First-principles data

When neutral antisite vanadium on the Ni sublattice in CuNiV$_{2}$ (P4/mmm, no. 123) (36-atom supercell, elemental reference states) is calculated with DFT-HSE06 (remark: doubtful: it includes the strain energy of another functional's geometry), the formation energy E$_{f}$ is 1.1 eV.
We ran DFT-HSE06 on the (010) surface of MnFe3Co2 (Cmmm) (11.9 Å film) and found that its electronic DOS in a window of about ±0.2 eV centered on the Fermi energy is 0.262 states/eV per atom, its near-E$_{F}$ spin polarization is -26.60 % and its largest on-site spin moment is 3.511 Bohr magnetons.
When a sheet of silicon monotelluride (SiTe) (P$\bar{3}$m1, no. 164) (thickness 1 layer) is calculated with HSE03+SOC (remark: doubtful), the calculated minimum direct energy gap is 0.287 eV.
When P on the Si site (P$_\text{Si}$) in cubic inverse perovskite Ca$_{3}$SiO (1/7 substitution) is calculated with DFT-r2SCAN, the a is 4.684 angstrom, the average distance from the dopant site to its 12 nearest neighbors is 3.332 angstrom and the change in cell volume per atom is -0.743 %.